When CsSrIrCl6 (P312) is calculated with r2SCAN+rVV10, the hole effective mass in the ab plane is 11 m_e and the hole effective mass along [001] is 14 m_e.
We ran r2SCAN+rVV10 on CaGa6Se10 (C2) and found that its mh* at 26° from [10−1] is 1.2 m_e, its mh* at 6° from [101] is 6.7 m_e and its effective mass of holes in the b direction is 15 m_e.
When FrRbH2Cl4 (I422) is calculated with r2SCAN+rVV10, the hole effective mass in the ab plane is 1.9 m_e and the hole effective mass along [001] is 9.1 m_e.
We ran r2SCAN on SmCuTeS (Pbca) and found that its hole effective mass along [001] is 0.36 m_e, its hole effective mass along the a axis is 0.91 m_e and its effective mass of holes in the b direction is 2.8 m_e.
We ran r2SCAN+rVV10 on HgGe2S4 (I4/m) and found that its hole effective mass in the ab plane is 2.2 m_e and its hole effective mass along [001] is 0.83 m_e.
When K3La(AsO4)2 (P21) is calculated with r2SCAN, the effective hole mass mh along the reciprocal axis a* is 11 m_e, the effective mass of holes in the b direction is 12 m_e and the hole effective mass along [001] is 20 m_e.
When Li4RhGeO6 (C2) is calculated with r2SCAN, the mh at 3° to [100] is 2.2 m_e, the effective mass of holes in the b direction is 4.9 m_e and the effective mass of holes at 3° to the ab-plane normal is 5.8 m_e.
When NaSr2PuO6 (P21/c) is calculated with r2SCAN, the effective hole mass along a direction tilted 6° from the c axis is 2.9 m_e, the effective mass of holes in the b direction is 6.7 m_e and the hole effective mass at 6° from the normal to the bc plane is 18 m_e.
When Li3Ce2PuS6 (C2/m) is calculated with r2SCAN, the effective mass of holes in the b direction is 22 m_e and the hole effective mass along the a axis is 33 m_e.
When RbAcW2O8 (C2/m) is calculated with r2SCAN, the hole effective mass at 10° from the normal to the bc plane is 2.1 m_e, the effective hole mass along a direction tilted 10° from the c axis is 34 m_e and the effective mass of holes in the b direction is 35 m_e.
We ran r2SCAN+rVV10 on Ta3TeI4Br3 (P3m1) and found that its hole effective mass in the ab plane is 7.8 m_e and its hole effective mass along [001] is 6.2 m_e.
We ran r2SCAN+rVV10 on C6H18N4O7S2 (P-1) and found that its hole effective mass along the a axis is 13 m_e.
We ran r2SCAN+rVV10 on KTl5Br6 (C2/m) and found that its effective hole mass along a direction tilted 29° from the c axis is 0.54 m_e, its hole effective mass at 29° from the normal to the bc plane is 0.73 m_e and its effective mass of holes in the b direction is 1.3 m_e.
We ran r2SCAN+U+rVV10 on VF4 (Cmmm) and found that its hole effective mass along [001] is 2.7 m_e and its hole effective mass along the a axis is 35 m_e.
When RbIrH2Cl8 (P-1) is calculated with r2SCAN+rVV10, the hole effective mass at 2° from the b axis is 2.9 m_e, the mh* along [10−1] is 15 m_e and the mh* at 19° from [101] is 31 m_e.
We ran r2SCAN+rVV10 on Rb2AuI5 (I4mm) and found that its hole effective mass in the ab plane is 0.18 m_e and its hole effective mass along [001] is 2.4 m_e.